BiSb3S2Te4, ultrathin sheet
functional: TPSS
mean electron mass: 0.10 electron masses